Simulation summary

formula, space group, theory, nearest neighbours (Sn–Se) [Å], nearest neighbours (Sr–Se) [Å]
Sr₅SnSe₆, No. 12, r2SCAN+rVV10, 3.08, 3.10